Calculated properties

r2SCAN+rVV10 run on LiClO4·3H2O [P63mc] finished: Bader volume averaged over Li sites = 2.9 Å^3, Bader volume averaged over H sites = 2.0 Å^3, Bader volume averaged over Cl sites = 5.5 Å^3, Bader volume averaged over O sites = 15.7 Å^3
r²SCAN run on LaZrNi8B2 [P6/mmm] finished: Bader volume averaged over La sites = 18.9 Å^3, Bader volume averaged over Zr sites = 13.4 Å^3, Bader volume averaged over Ni sites = 12.3 Å^3, Bader volume averaged over B sites = 7.5 Å^3
r2SCAN+rVV10 run on Cd4GeSe6 [Cc] finished: Bader volume averaged over Cd sites = 20.8 Å^3, Bader volume averaged over Ge sites = 14.5 Å^3, Bader volume averaged over Se sites = 32.1 Å^3
r²SCAN run on SrPt2GeSi [P4/nmm] finished: Bader volume averaged over Sr sites = 17.2 Å^3, Bader volume averaged over Pt sites = 24.2 Å^3, Bader volume averaged over Ge sites = 16.6 Å^3, Bader volume averaged over Si sites = 12.9 Å^3
r²SCAN run on MgVSn4 [I4/mcm] finished: Bader volume averaged over Mg sites = 6.6 Å^3, Bader volume averaged over V sites = 14.8 Å^3, Bader volume averaged over Sn sites = 29.2 Å^3
r²SCAN run on Sc4GeCAs [I4mm] finished: Bader volume averaged over Sc sites = 11.5 Å^3, Bader volume averaged over Ge sites = 35.5 Å^3, Bader volume averaged over C sites = 15.6 Å^3, Bader volume averaged over As sites = 34.6 Å^3
r²SCAN run on Y2MnFeSi2 [P-4m2] finished: Bader volume averaged over Y sites = 16.8 Å^3, Bader volume averaged over Mn sites = 13.4 Å^3, Bader volume averaged over Fe sites = 14.3 Å^3, Bader volume averaged over Si sites = 25.4 Å^3
r2SCAN+U run on TlHgPuCl6 [P-31c] finished: Bader volume averaged over Tl sites = 34.4 Å^3, Bader volume averaged over Hg sites = 20.0 Å^3, Bader volume averaged over Pu sites = 20.7 Å^3, Bader volume averaged over Cl sites = 34.5 Å^3